## Mg₄ZnCdO₆ (space group C2), uniaxial strain ε = +1% along [010]
HSE06 results
longest distance from Cd to its first shell of neighbours: 2.290 Å
mean transverse strain: -0.243 %

## CdClI (space group P2₁/m), uniaxial strain ε = +3.6% along [001]
HSE06+D3 results
longest distance from Cd to its first shell of neighbours: 2.982 Å
mean transverse strain: -1.209 %

## CdAsP (space group C2), at 1.5 gigapascals
r2SCAN results
longest distance from Cd to its first shell of neighbours: 2.944 Å
change in volume: -3.053 %

## Cd2LaNi (space group Cmcm), -0.75% uniaxial strain along [010]
r2SCAN results
longest distance from Cd to its first shell of neighbours: 3.403 Å
mean transverse strain: 0.230 %

## Ag₂CdSiS₂Se₂ (space group C2), uniaxial strain ε = -0.8% along [010]
HSE06 results
longest distance from Cd to its first shell of neighbours: 2.670 Å
mean transverse strain: 0.329 %

## Na₂CdBr₄ (space group Cmmm), uniaxial strain ε = -1.5% along [001]
HSE06 results
longest distance from Cd to its first shell of neighbours: 2.806 Å
mean transverse strain: 0.428 %

## Cd₃Sn₂Se₂Te₃ (space group C2/m), (001)-plane biaxial strain: +1.5%
r2SCAN results
longest distance from Cd to its first shell of neighbours: 3.156 Å
strain normal to the (001) plane: -1.195 %

## Ru₆Cd₅P (space group Immm), at 20 gigapascals
r2SCAN results
longest distance from Cd to its first shell of neighbours: 3.235 Å
change in volume: -10.04 %

## Cd4Hg2SeTe5 (space group Cm), at 2 GPa
HSE06 results
longest distance from Cd to its first shell of neighbours: 2.827 Å
change in volume: -4.299 %

## CdHg3MgSe5 (space group Imm2), at 1.5 GPa
r2SCAN results
longest distance from Cd to its first shell of neighbours: 2.634 Å
change in volume: -2.760 %

## Ag₁₀AlCd (space group C2/m), (010)-plane biaxial strain: -1.5%
r2SCAN results
longest distance from Cd to its first shell of neighbours: 3.005 Å
strain normal to the (010) plane: 1.640 %

## Cu2ZnCdGa2S6 (space group P1), +2.4% biaxial strain in the (001) plane
HSE06 results
longest distance from Cd to its first shell of neighbours: 2.632 Å
strain normal to the (001) plane: -1.485 %

## ordered Mg₀.₅Cd₀.₅Se (space group Amm2), (100)-plane biaxial strain: +0.5%
HSE06 results
longest distance from Cd to its first shell of neighbours: 2.786 Å
strain normal to the (100) plane: -0.323 %

## MgCd₂Te₃ (space group Cc), uniaxial strain ε = -0.5% along [010]
HSE06 results
longest distance from Cd to its first shell of neighbours: 2.843 Å
mean transverse strain: 0.164 %

## Cs₂Cu₂Cd₂Se₃S (space group Cm), uniaxial strain ε = +1.5% along [100]
HSE06 results
longest distance from Cd to its first shell of neighbours: 2.705 Å
mean transverse strain: -0.410 %

## Pb3CdSeTe3 (space group Cm), at 2 GPa
HSE06 results
longest distance from Cd to its first shell of neighbours: 3.239 Å
change in volume: -5.435 %

## Cu4ZnCdAl2Te8 (space group Amm2), -0.5% biaxial strain in the (001) plane
r2SCAN results
longest distance from Cd to its first shell of neighbours: 2.791 Å
strain normal to the (001) plane: 0.677 %

## Pb4Cd2Se3Te3 (space group Cm), at 1.5 GPa
HSE06 results
longest distance from Cd to its first shell of neighbours: 3.124 Å
change in volume: -2.843 %

## CdHg₄Se₂Te₃ (space group C2/m), at 3 gigapascals
r2SCAN results
longest distance from Cd to its first shell of neighbours: 2.887 Å
change in volume: -5.214 %